First-principles data

La<sub>3</sub>TaSb<sub>5</sub> (P6<sub>3</sub>/mcm) was studied in r2SCAN+rVV10, where its energy of formation equals -1.0 eV/atom.

LiNbO3-type FeScO<sub>3</sub> (R3c) was studied in a switching path (energies and Berry phases in r2SCAN+U), where its ideal switching field equals 32.7 MV/cm.